{"formula": "rhombohedral Ca₂Mg₄Zn", "sg": "R3̄m, no. 166", "xc": "LDA", "electronic density of states near the Fermi level (within about 0.2 eV) [states/eV per atom]": 0.502}
{"formula": "monoclinic InPt₂Sn₃Sr₂", "sg": "Cm, no. 8", "case": "(010)-oriented surface, film thickness 11.1 Å", "xc": "MGGAC", "electronic density of states near the Fermi level (within about 0.2 eV) [states/eV per atom]": 0.394}